- ZnNSe3 (C2/m, no. 12): PBE+D3(BJ) near-Fermi-level density of states (DOS, window half-width ≈ 0.2 eV) 0.242 states/eV per atom
- MgAuP (P-62m), on the lattice of MgAgP: WC near-Fermi-level density of states (DOS, window half-width ≈ 0.2 eV) 0.160 states/eV per atom